monoclinic SrLa2Ni4Ga2 (C2/m, no. 12) by r2SCAN => (ρλ)_max (worst transport axis) 28.4 ×10⁻¹⁶ Ω m²
orthorhombic Cu3Au (Pmmn, no. 59) by r2SCAN => average partial charge on copper by Bader partitioning 0.19 e, average partial charge on gold by Bader partitioning -0.58 e
monoclinic ErWO4Cl (C2/m, no. 12) by r2SCAN => occupation n_5d per Er atom 1.2, VBM-referenced center of mass of the occupied Er 5d partial DOS -3.34 eV, occupation n_5d per W atom 3.1, VBM-referenced center of mass of the occupied W 5d partial DOS -4.61 eV, occupation n_2p per O atom 4.8, VBM-referenced center of mass of the occupied O 2p partial DOS -3.07 eV
hexagonal Zr5PtSb3 (P63/mcm, no. 193) by r2SCAN => g(EF) 0.55 per eV per atom